| Compound | Case | Functional | Remark | Result |
|---|---|---|---|---|
| clean Cu(111) surface | bis(ethylcyclopentadienyl)ruthenium adsorbed on a full inhibitor layer of iodoethane (bound by EtI → C2H5* + I*; 2.7 per nm²), less one molecule per cell,, 1.48 nm² surface unit cell | transition-state theory on r2SCAN+rVV10 | not checked against measurements; with estimated vibrations | Ea(molecular desorption, 250 °C) in the Arrhenius rate law 1.00 eV; log10 of the frequency factor for molecular desorption in s⁻¹ at 250 °C 18.2; common logarithm of k_des in s⁻¹ for the molecularly adsorbed species leaving intact at 150 °C 6.2; common logarithm of k_des in s⁻¹ for the molecularly adsorbed species leaving intact at 250 °C 8.6; common logarithm of k_des in s⁻¹ for the molecularly adsorbed species leaving intact at 350 °C 10.1 |
| a-Si3N4 slab terminated by NH2 (4.3 nm⁻²) and NH (4.3 nm⁻²) | dicarbonyl(methylcyclopentadienyl)(nitrosyl)molybdenum adsorbed, 1.16 nm² surface unit cell | transition-state theory on HSE06-D3(BJ)//r2SCAN+rVV10 | not checked against measurements; one patch of a glass that a learned potential made; the slab has a lower form | Ea(molecular desorption, 250 °C) in the Arrhenius rate law 0.90 eV; common logarithm of k_des in s⁻¹ for the molecularly adsorbed species leaving intact at 150 °C 7.4; common logarithm of k_des in s⁻¹ for the molecularly adsorbed species leaving intact at 250 °C 9.4; common logarithm of k_des in s⁻¹ for the molecularly adsorbed species leaving intact at 350 °C 10.8; common logarithm of k_des in s⁻¹ for the molecularly adsorbed species leaving intact at 450 °C 11.8 |
| methylated amorphous SiO2 with 2.8 × 10¹⁴ Si-CH3/cm² and 1.4 × 10¹⁴ OH/cm² (SiOCH model) | bis(ethylcyclopentadienyl)ruthenium adsorbed on a full inhibitor layer of bis(dimethylamino)dimethylsilane (bound by SiMe2(NMe2)2 + H* → SiC4H12N* + C2H7N; 0.7 per nm²), 1.45 nm² surface unit cell | transition-state theory on optB88-vdW//r2SCAN+rVV10 | not checked against measurements; one patch of a glass that a learned potential made; the slab may have a lower form; with estimated vibrations | Ea(molecular desorption, 250 °C) in the Arrhenius rate law 0.91 eV; common logarithm of k_des in s⁻¹ for the molecularly adsorbed species leaving intact at 150 °C 7.3; common logarithm of k_des in s⁻¹ for the molecularly adsorbed species leaving intact at 250 °C 9.4; common logarithm of k_des in s⁻¹ for the molecularly adsorbed species leaving intact at 350 °C 10.8 |
| (2×1) oxygen-covered W(110) surface (½ ML in threefold sites) | tetrakis(dimethylamido)hafnium adsorbed, 1.13 nm² surface unit cell | transition-state theory on optB88-vdW//r2SCAN+rVV10 | not checked against measurements; the adsorbed molecule has a nearly broken bond | Ea(molecular desorption, 250 °C) in the Arrhenius rate law 2.56 eV; common logarithm of k_des in s⁻¹ for the molecularly adsorbed species leaving intact at 150 °C -6.4; common logarithm of k_des in s⁻¹ for the molecularly adsorbed species leaving intact at 250 °C -0.6; common logarithm of k_des in s⁻¹ for the molecularly adsorbed species leaving intact at 350 °C 3.4; common logarithm of k_des in s⁻¹ for the molecularly adsorbed species leaving intact at 450 °C 6.2 |